Calculated properties

With PBEsol ΔSCF on r2SCAN+rVV10 geometries, we obtain for a Sn atom (bonded to 4 Cl, and to O of the surface) of intact adsorbed SnCl4 on amorphous Al2O3 with 7.2 OH per nm² (coverage 0.90 per nm²) (remark: its lab check passed, but had no case like this; one small patch, and a learned potential made the glass; the surface is metastable, as it has a lower form; its calibration, in a metal, may not carry over) a core-level Sn 3d5/2 binding energy (from the vacuum level of the adsorbate-free surface, calibrated to one measured line) of 492.27 eV.
Calculations on a Sn atom (in Cl2Sn; bonded to 2 Cl, and to Si of the surface) of reacted SnCl4 (split into Cl2Sn (on Si) and 2 × Cl (on Si)) on clean Si(100)-p(2×2) surface with asymmetric dimers (areal coverage of 0.85 per square nanometer) with HSE06 ΔSCF on r2SCAN+rVV10 geometries (remark: its lab check passed, but had no case like this; its calibration, in a metal, may not carry over; other products may be lower; less sure, as electrons probably drifted into a level that the hole pulls down) yield a core-level Sn 3d5/2 binding energy (from the vacuum level of the adsorbate-free surface, calibrated to one measured line) of 491.98 eV.